Calculated properties

According to PBEsol, ThRhP [F-43m] (remark: doubtful: the cell is unstable against strain in DFT) has a c11 of 199.6 GPa, a c12 of 111.5 GPa and a c44 of -8.33 GPa. According to PBEsol, GaRhHf [P6̄2m, hexagonal] has a c11 of 263.2 GPa, a c12 of 132.0 GPa, a c13 of 165.5 GPa, a c33 of 136.4 GPa and a c44 of 83.47 GPa. At the PET-OMat-S (machine-learned potential) level, Co3Pb2Al [I4/mmm] shows a c11 of 129.5 GPa, a c12 of 89.57 GPa, a c13 of 64.64 GPa, a c33 of 143.9 GPa and a c44 of -37.77 GPa. At the PET-OMat-S (machine-learned potential) level, Sn₂CuNi₈Pt [P3m1, trigonal] shows a c11 of 269.5 GPa, a c12 of 144.9 GPa, a c13 of 103.3 GPa, a c33 of 284.0 GPa and a c44 of 21.78 GPa.